First-principles data

Compound & Space group & Case & Theory & Remark & Result & experimental value \\
\hline
Ba1 Ni2 Sn2 & C2/m & - & r2SCAN+rVV10 & - & compression modulus 56 GPa & - \\
Ga3 O7 V1 & R3m & - & HSE06 (on a learned potential's structures, which DFT didn't relax again where its forces were small, with any size correction from that potential's own relaxations, and in HSE06's lattice) & - & lowest barrier to long-range interstitial Cu migration with the HSE06 hybrid functional 0.283 eV & - \\
Mg1 N2 Ti1 & R$\bar{3}$m & vanadium substitutional on Ti & the study of a defect (r2SCAN, against HSE06's band edges) & - & defect formation enthalpy at mid-gap E$_{F}$ under the growth conditions most favourable to the defect -0.06 eV & - \\
Ga7 Rb1 & R$\bar{3}$m & - & r2SCAN & - & total magnetic moment per atom 0.00 μB per atom & - \\
Ca1 La1 Mg1 O6 W1 & Pc & - & r2SCAN+U & - & shear modulus G 54 GPa; E 144 GPa & - \\
Ca3 Ir1 Zn2 (102) surface & Pnma & - & PBEsol & - & work function φ 2.89 eV & - \\
O2 Te1 (011) surface & P2$_{1}$2$_{1}$2$_{1}$ & against: SiC & band alignment (HSE06, as a correction to r2SCAN) & - & ΔE$_{c}$ vs cubic SiC (HSE06) 1.75 eV; HSE06 valence band offset (hole barrier) from cubic SiC 0.30 eV; HSE06 barrier height min(Φ$_{e}$, Φ$_{h}$) from SiC (cubic) 0.30 eV & - \\
Ba2 O1 & R$\bar{3}$m & - & r2SCAN+rVV10 & - & calculated electronic band gap 0.00 eV & - \\
Ba7 Mo4 O19 & C2/m & - & HSE06 & - & calculated smallest direct gap 3.57 eV; calculated band gap with SOC 3.50 eV & - \\
Ni1 O6 V2 & C2/c & - & r2SCAN+U+rVV10 & - & shear modulus G 36 GPa; E 93 GPa & - \\
Al1 Fe3 Si2 & P4/mmm & - & r2SCAN & - & formation energy -0.27 eV per atom & - \\
As3 In5 Se3 & Pmm2 & neutral In vacancy, at the In-rich extreme & r2SCAN+rVV10 & - & defect formation enthalpy ΔH$_{f}$ 2.87 eV & - \\
Ca1 Ni1 O9 P2 V1 & Pnma & Fe interstitial & r2SCAN+U & - & E$_{bind}$ (single Fe interstitial) -1.06 eV; volume change on inserting one Fe atom 17.6 Å³; change in total magnetic moment of the cell on adding one Fe atom 4 μ_B & - \\
CaGa2S4 & Cccm & - & HSE06 & - & calculated smallest direct gap 3.92 eV; calculated band gap with SOC 3.78 eV & CaGa2S4 (orthorhombic, Fddd): band gap = 4.2 eV \\
Nd1 O4 Rb5 & Pbca & O vacancy & r2SCAN, against HSE06's band edges & 4f levels left out & depth of the V_O donor level below the conduction band edge 0.69 eV; ionization energy of the deepest defect level, measured from the nearer band edge 0.82 eV & - \\
Bi1 Ga1 O3 (100) surface & Pnma & against: CdTe & HSE06, as a correction to r2SCAN+U+rVV10 & - & E$_{vac}$ − E$_{VBM}$ (HSE06) 6.35 eV; E$_{vac}$ − E$_{C}$ (HSE06) 2.33 eV & - \\